Simulation summary

Task: estimate the r2SCAN+rVV10 result for Rb2NiCl6 [I4/mmm, No. 139].
Answer: highest magnetic moment on any atom 0.91 μ_B and μ_0M_s 0.10 T